DFT results

Task: estimate the HSE06 result for an arsenic atom occupying a tellurium lattice site in a sheet of ordered HfS₁.₅Te₀.₅ (1/6 substitution).
Answer: vacuum work function 5.73 eV

Task: estimate the r2SCAN+SOC result for a zirconium atom occupying a palladium lattice site (site 3 of 3) in vysotskite (PdS) (1/16 substitution).
Answer: calculated largest spacing between adjacent energy levels near the Fermi level 0.203 eV and calculated HOMO-LUMO gap 0.000 eV
Measurements on PdS (P42/m) find a band gap of 1.6 eV (approximate, n-type).

Task: estimate the PBEsol+DMFT result for Bi substituting for Ta in TaVN (P3m1) (1 in 9).
Answer: largest long-lived d-shell local moment in the paramagnetic state 0.288 Bohr magnetons and largest instantaneous d-shell magnetic moment 1.840 Bohr magnetons

Q: What does PBEsol give for ThCr2Si2-type GdIr₂Si₂ (remark: not the ground state)?
A: The calculated energy gap is 0.00 eV.

Task: estimate the r2SCAN result for a neutral copper monovacancy (site 2 of 4) in AuCu₇Sn₈ (P3̄m1) (supercell size: 48 atoms, reference: pure elements).
Answer: E_f 0.51 eV

Q: What does r2SCAN give for a chromium atom occupying a niobium lattice site in Nb₂In (I4/mmm) (1/18 substitution)?
A: The DOS within ~0.4 eV of E_F is 0.741 states/eV per atom.

Q: What does HSE06 give for the (001) surface of Ru5PdGa6 (Immm) (6.4 Å film)?
A: The calculated energy gap is 0.00 eV.

Task: estimate the EV93 result for a (112̄0) thin film of LaAuCu₂ (~9 Å thick, indexed on the ordered crystal's axes, outermost Au replaced by Zn).
Answer: vacuum work function 3.17 eV

Q: What does HSE06+D3(BJ) give for an arsenic atom occupying a tantalum lattice site in 2H-TaS₂ (1/8 substitution)?
A: The energy of substitution is 4.69 eV.

Task: estimate the SevenNet-l3i5 (machine-learned potential) result for Ta₃V₃SiGe₂ (P6̄2m).
Answer: volume per atom 15.1 A^3/atom

Q: What does HSE06 give for the (010) surface of Mg2Cd2HgS5 (Cm) (4.1 Å film)?
A: The calculated lowest direct bandgap is 3.368 eV.

Q: What does HISS give for the NaYTl₂Cl₆ (101̄0) surface (R3̄) (8.7 Å slab)?
A: The conduction band minimum below the vacuum level is 2.36 eV.

Task: estimate the PBEsol result for a germanium atom occupying an antimony lattice site (8-fold site) in CuZr₂Sb₃ (P4̄m2) (1/12 substitution).
Answer: energy of substitution 0.67 eV

Task: estimate the r2SCAN+D3(BJ)-ATM result for Cd substituting for In (site 3 of 3) in Ca2In8Ga (Cmmm) (1 in 24).
Answer: DOS within ~0.4 eV of E_F 0.426 states/eV per atom

Task: estimate the optPBE-vdW result for BaCa₂Mg (P4mm).
Answer: DOS within ~0.2 eV of E_F 1.150 states/eV per atom and average Fermi velocity 2.506 10⁵ m/s

Q: What does r2SCAN give for a neutral Y vacancy (site 1 of 5) in Y12In3Al (P4/mmm) (32-atom cell)?
A: The average outward relaxation of the first-neighbor shell around the defect is -0.113 Å and the max. displacement of host atoms is 0.190 Å.

Q: What does HSE06 give for a tin atom occupying an arsenic lattice site (site 2 of 2) in Ga₆P₃As₂Sb (Cm) (1/6 substitution) (remark: doubtful: it includes the strain energy of another functional's geometry)?
A: The energy of substitution is 2.09 eV.

Task: estimate the LDA result for an antimony atom occupying a cadmium lattice site (site 2 of 2) in ordered Cd₀.₇₅Hg₀.₂₅Te (I4̄2m) (1/15 substitution) (remark: doubtful: it includes the strain energy of another functional's geometry).
Answer: energy of substitution 2.08 eV

Task: estimate the PBEsol+DMFT result for the CoNi₄ (110) surface (I4/m) (7.8 Å slab).
Answer: largest long-lived d-shell local moment in the paramagnetic state 1.322 Bohr magnetons, largest instantaneous d-shell magnetic moment 1.763 Bohr magnetons and quasiparticle mass enhancement 1/Z 3.052

Q: What does r2SCAN give for an arsenic atom occupying a tellurium lattice site (next to 2 Hg and 2 Zn) in Hg₂Zn₂SeTe₃ (P4̄m2) (1/12 substitution)?
A: The unit-cell edge length a is 4.349 Å, the cell length c is 12.57 Å, the ⟨d⟩ from the doped site to its 4 NNs is 2.488 Å and the per-atom volume change ΔV/V_0 is -1.771 %.

Q: What does PBEsol give for the Sr₂CuO₂ClBr (100) surface (I4mm) (7.9 Å slab)?
A: The calculated energy gap is 0.00 eV.

Task: estimate the LDA result for a phosphorus atom occupying a carbon lattice site in ScZrSnC (P6̄m2) (1/8 substitution) (remark: doubtful: it includes the strain energy of another functional's geometry).
Answer: energy of substitution -0.59 eV

Task: estimate the r2SCAN result for Ge substituting for As in Sc4AsSb3 (Cmmm) (1 in 4).
Answer: DOS within ~0.4 eV of E_F 0.176 states/eV per atom

Task: estimate the vdW-DF-cx result for S substituting for O (site 1 of 2) in CrO2F2 (P21/c) (1 in 16) (remark: doubtful: it includes the strain energy of another functional's geometry).
Answer: energy of substitution 2.00 eV